Simulation summary

At the transition-state theory on optB88-vdW//r2SCAN+rVV10 (no better than guessing on published processes) level, the initial uptake of tetrakis(ethylmethylamido)hafnium after the inhibitor (dimethylamino)trimethylsilane (100 Pa; a layer with a one-molecule gap in each cell wherever it stays) on clean W(110) vs. amorphous SiO2 with 4.1 OH/nm² (precursor at 10 Pa) (remark: r2SCAN+rVV10 missed its lab check on sticking probabilities; first steps on ideal surfaces, not a film's selectivity; one patch of a glass that a learned potential made; the slab has a lower form; this approach missed its lab check on selectivity; uptake on SiO2 is rough) shows an orders of magnitude by which uptake on W(110) is faster than on SiO2 at 150 °C of 3.9 and an orders of magnitude by which uptake on W(110) is faster than on SiO2 at 250 °C of 5.4.